| Formula | Symmetry | Case | Method | Remark | Principal ²⁹Si hyperfine value (smallest in size) [MHz] | Principal ²⁹Si hyperfine value (middle in size) [MHz] | Principal ²⁹Si hyperfine value (largest in size) [MHz] |
|---|---|---|---|---|---|---|---|
| diamond cubic Si | Fd-3m | C on Si's site next to a vacancy of Si, charge -1, spin 1/2, about Cs symmetry, nucleus: Si with 3 Si at 2.33 to 2.34 Å, with the most spin | HSE06 | the isotropic part lacks core polarization | -242 | -243 | -415 |